Within r2SCAN, Li₂CuP [F4̄3m, cubic] is found to have a hole effective mass (harmonic mean over directions) of 0.256 m_0.

Within r2SCAN+D3(BJ), CaRe₂O₈ [P3̄m1, trigonal] is found to have a hole effective mass (harmonic mean over directions) of 3.288 m_0.

Within HSE06, Na₃TaSeS₃ [Cm, monoclinic] (remark: doubtful) is found to have a hole effective mass (harmonic mean over directions) of 2.039 m_0.

KLaTi₂O₆ [Imm2, orthorhombic] was studied in PBEsol (remark: doubtful), where its hole effective mass (harmonic mean over directions) equals 2.450 m_0.

Within BEEF-vdW, BaSnV₂O₈ [P3̄m1, trigonal] (remark: doubtful) is found to have a hole effective mass (harmonic mean over directions) of 2.210 m_0.

Within PBEsol, PbSiTeO₆ [P312, trigonal] is found to have a hole effective mass (harmonic mean over directions) of 0.653 m_0, a Voigt–Reuss–Hill shear modulus of 57.10 GPa, a Young's modulus (Voigt–Reuss–Hill average) of 147.9 GPa, an elastic stiffness constant C11 of 269.5 GPa and an elastic stiffness constant C12 of 115.6 GPa.

Within r2SCAN, Ca4GeTe5 [I4] is found to have a hole effective mass (harmonic mean over directions) of 0.729 m_0.

Within LDA, Ca₂ZnO₃ [P3̄m1, trigonal] is found to have a hole effective mass (harmonic mean over directions) of 0.845 m_0, a Voigt–Reuss–Hill shear modulus of 57.61 GPa, a Young's modulus (Voigt–Reuss–Hill average) of 153.2 GPa, an elastic stiffness constant C11 of 235.3 GPa and an elastic stiffness constant C12 of 127.1 GPa.

ZnTaVO₆ [P1, triclinic] was studied in HSE06 (remark: doubtful), where its hole effective mass (harmonic mean over directions) equals 3.066 m_0.

Within TASK, Li₂BaSnO₄ [I4̄2m, tetragonal] (remark: doubtful) is found to have a hole effective mass (harmonic mean over directions) of 1.715 m_0.

Within vdW-DF3-opt1, Li₃PSe₄ [Pmn2₁, orthorhombic] is found to have a hole effective mass (harmonic mean over directions) of 1.141 m_0.

Within r2SCAN, FeRhF₆ [R3̄, rhombohedral] (remark: doubtful) is found to have a hole effective mass (harmonic mean over directions) of 4.430 m_0.

Within r2SCAN+D3(BJ)-ATM, Ga₅As₄Sb [Imm2, orthorhombic] is found to have a hole effective mass (harmonic mean over directions) of 0.113 m_0.

Within TASK, Ga₂AlBAs₄ [P4̄2m, tetragonal] is found to have a hole effective mass (harmonic mean over directions) of 0.210 m_0.

Within r2SCAN+SOC, LiAgPbF₆ [P312, trigonal] (remark: doubtful) is found to have a hole effective mass (harmonic mean over directions) of 5.597 m_0.

Mg5SeTe4 [I-4m2] was studied in PBEsol+D3(BJ), where its hole effective mass (harmonic mean over directions) equals 0.482 m_0, its Voigt–Reuss–Hill shear modulus equals 12.09 GPa, its Young's modulus (Voigt–Reuss–Hill average) equals 33.09 GPa, its elastic stiffness constant C11 equals 62.17 GPa and its elastic stiffness constant C12 equals 28.57 GPa.